Calculated properties

| Formula | System | Theory | Remark | Saddle-point energy relative to the isolated neutral passivated site and a hole at the top of the Si valence band [eV] |
|---|---|---|---|---|
| near-interface dangling-bond defect on a Si atom bonded to three O atoms, in SiO$_2$ on (001) silicon (model 2) | 2.6 Å into the amorphous SiO2 from interface 1, total charge +1, reaction: Si-H → bare Si + H on a nearby anion | HISS | one path at one site in one model; the same calculation in HSE06 missed its lab check | 3.95 |